First-principles data

* CuS3O9 (space group Cc): DFT-r2SCAN ω_max 1374 cm^-1, highest LO phonon frequency at Γ 1374 cm^-1, phonon band centre 486 cm^-1, Debye temperature from the first moment of the phonon density of states 933 K, largest frequency gap in the phonon band structure 213 cm^-1, E_ZPE 90.5 meV atom⁻¹
* triclinic BaSbF7 (space group P-1), at 300 K: DFT-r2SCAN lattice thermal conductivity κL 0.70 W/m-K, κ_lat without phonon-isotope scattering 0.70 W/m-K, lattice thermal conductivity at a grain size of 100 nm 0.67 W/m-K, phonon thermal diffusivity Dph 0.30 mm²/s, volumetric specific heat at constant volume 2.33 MJ/(m³ K), heat-capacity-weighted anharmonic linewidth (% of frequency) 5.6